Computed values

formula & symmetry & system & method & remark & surface energy per unit area [J/m2] \\
\hline
ZrV2 & P63/mmc & (10-10) surface, 8.9 Å film & vdW-DF2 & doubtful: it includes the strain energy of another functional's geometry & 1.83 \\
Co₆BSn₂(111) slab & Fm3̄m, No. 225 & d_slab = 17.2 Å & r2SCAN+rVV10 & doubtful: it includes the strain energy of another functional's geometry & 1.56 \\
InSc₃Mg(010) slab & Cmcm, No. 63 & d_slab = 10.3 Å & PET-MAD-S 1.6 (machine-learned potential) & - & 1.45 \\
Heusler GaNi₂Zr(110) slab & - & d_slab = 10.7 Å & HSE06 & doubtful: it includes the strain energy of another functional's geometry & 1.65 \\
AuKSe(010) slab & Cmcm, No. 63 & d_slab = 4.1 Å & WC & - & 0.26 \\
CaSiN₂(110) slab & I4̄2d, No. 122 & d_slab = 5.5 Å & PET-OMat-S (machine-learned potential) & - & 1.39 \\
Al₃Ti₂(110) slab & P4/m, No. 83 & d_slab = 17.7 Å & r2SCAN & - & 2.37 \\
Mg5Y & R32 & (10-10) surface, 9.6 Å film & MEAM (force field) & - & 1.00 \\